Calculated properties

TaIrAgAl in F-43m by MACE-MPA-0 (machine-learned potential) (remark: without LO-TO splitting) → highest Γ-point phonon frequency 223 cm⁻¹